Simulation summary

formula	space group	theory	result
KH4F5	I41/a	GW (G0W0@r2SCAN)	computed min. direct gap 13.34 eV; Z_VBM 0.84; quasiparticle residue at the bottom of the conduction band 0.92
C16H19CrS2	P-1	HSE06	computed min. direct gap 3.21 eV